Simulation summary

crystal & space group & system & method & result \\
\hline
metallic rhodium (Rh) & Fm$\bar{3}$m, no. 225 & foreign Ni atom on the (111) crystal face, Ni adsorbed against a close-packed step (type B, triangular microfacet), adatom spacing 8.0 Å along the step, unreconstructed vicinal (332) with 12.3 Å terraces & RPBE on rescaled PBEsol geometries & magnetic moment of Ni 0.4 μB \\
TaSi2 & P6222 & Ni migration by the interstitial mechanism & r²SCAN & magnetic moment of Ni (at the transition state) 0.0 μB; relaxation volume (at the transition state) 14.5 Å³; shortest Ni-Si distance (at the transition state) 2.05 Å; shortest Ni-Ta distance (at the transition state) 2.49 Å \\
titanium disilicide (TiSi$_2$) & Fddd, no. 70 & Ni diffusing interstitially, cell setting with a < b < c & r²SCAN & magnetic moment of Ni (at the transition state) 0.0 μB; relaxation volume (at the transition state) 17.4 Å³; shortest Ni-Si distance (at the transition state) 2.09 Å; shortest Ni-Ti distance (at the transition state) 2.39 Å \\